formula & symmetry & system & functional & remark & E_vac − E_VBM [eV] \\
\hline
La2IrAgSb2 & R3m & (11-20) surface, 9.5 Å film & DFT (PBE) & - & 3.55 \\
InSbSeTe2 & R3m & sheet, 2 layers & rev-vdW-DF2 & doubtful & 4.66 \\